DFT results

1. BiSbTe3 (space group P2/m), Ti interstitial, ordered alloy: r²SCAN+rVV10 (remark: this charge state isn't settled) distance from the Ti atom to its nearest neighbour, Te (charge +2) 2.83 Å